BeAl2SiN4 (space group I-42m)
functional: HSE06
calculated bandgap energy: 4.7 eV

Rb4CaCr3Cl12 (space group R-3)
functional: HSE06
calculated bandgap energy: 2.7 eV